DFT results

At the an optimally tuned hybrid (PBE-based, with a spin-orbit correction) level, orthorhombic InS (No. 58) shows a theoretical energy difference ΔE_g between the smallest direct and fundamental band gaps using the optimally tuned (OT) hybrid of 0.56 eV.

At the r²SCAN level, Mn5AlB6 (No. 11) shows a V/N of 8.4 A^3/atom.

At the r2SCAN, against HSE06's band edges level, Ca on La's site in La3YMg2Te2Se6 (P21/c) shows a donor depth below E_c of 2.42 eV, an acceptor level above the VBM of 0.14 eV and a min(E_T − E_V, E_C − E_T) for the deepest defect level of 0.14 eV.

At the r2SCAN, averaged at 300 K, over all directions level, GaOCl (Pca21) shows a mean hole effective mass m_h* of 3.24 m_0.

According to r²SCAN, Sc2Pd6B (No. 166) has a bulk modulus B of 166 GPa.

According to r²SCAN, Cd2TiSn2O8 (No. 12) has a bulk modulus B of 110 GPa.

According to r²SCAN, Ba2Au7Pb12 (P-3) has a shear elastic modulus of 12 GPa and a Young's modulus (Y) of 34 GPa.

According to HSE, Na3ScGe2Se6 (P-31c) has a theoretical minimum direct band gap of 2.76 eV and a theoretical band gap including spin-orbit coupling of 2.70 eV.

According to HSE, PbAl2O4 (Ama2) has a theoretical band-gap energy of 5.27 eV.

According to r2SCAN+rVV10, Ba8Ga3 (No. 12) has a largest local moment of 0.30 Bohr magnetons, a magnetization of 0.03 T and a spin polarization ratio at the Fermi energy (absolute value) of 68 %.

At the r²SCAN level, Ba5Hf2S11 (No. 2) shows a V/N of 28.3 A^3/atom.

According to r2SCAN+rVV10, Si4B2O11 (No. 12) has a shear elastic modulus of 13 GPa and a Young's modulus (Y) of 35 GPa.

According to r2SCAN+rVV10, Cs2C14As3 (No. 2) has a V/N of 19.7 A^3/atom.

According to r²SCAN, Li9Ni8Al19 (No. 162) (spin-restricted) has a V/N of 12.7 A^3/atom.

At the r²SCAN level, Pd2AgH (No. 63) shows a heat of formation of -0.01 eV per atom.

At the r²SCAN level, InAlCl4 (No. 14) shows a density ρ of 2.62 g cm⁻³, an energy relative to competing phases of -52 meV/atom and an E_coh of 3.44 eV per atom.